First-principles data

With optB88-vdW, we obtain for the aluminum gallium arsenide Al$_{2}$GaAs$_{3}$ [R3] a ΔE$_{f}$ of -0.52 eV per atom.
With rVV10, we obtain for La3YO4Br2I2 [I4mm] an electron effective mass m* of 1.02 mₑ.